{"formula": "Ge-substituted Hf0.5Zr0.5O2 with the tetragonal P42/nmc structure and an Ge cation fraction of 25%", "case": "stress-free, Hf12Zr12Ge8O64 SQS supercell, one configuration", "xc": "r²SCAN", "remark": "not checked against measurements; the tetragonal cell is distorted, and is tetragonal only on average", "shortest edge length of the pseudo-cubic unit cell [Å]": 4.971, "pseudocubic lattice parameter bpc, with apc ≤ bpc ≤ cpc [Å]": 5.026, "longest pseudocubic lattice parameter [Å]": 5.303}
{"formula": "non-polar orthorhombic (Pbcn) Hf0.5Zr0.5O2 with Ti on 9.38% of the cation sites", "case": "stress-free, one quasi-random Zr15Hf14Ti3O64 cell", "xc": "r²SCAN+rVV10", "remark": "not checked against measurements", "shortest edge length of the pseudo-cubic unit cell [Å]": 4.928, "pseudocubic lattice parameter bpc, with apc ≤ bpc ≤ cpc [Å]": 5.163, "longest pseudocubic lattice parameter [Å]": 5.642}